With r²SCAN+rVV10, we obtain for the reaction MoOCl4 → MoOCl3* + Cl* on Cu₂O(100) surface bearing 5.6 bridging OH groups per nm², representing the native oxide of copper (supercell area of 1.43 nm²) a Mo–O separation at the saddle point for the bond that forms of 2.13 Å, a Cl–Cu separation at the saddle point for the bond that forms of 2.51 Å, a Mo–Cl separation at the saddle point for the bond that breaks of 3.43 Å and a TS imaginary frequency (lower bound) of 52 cm-1.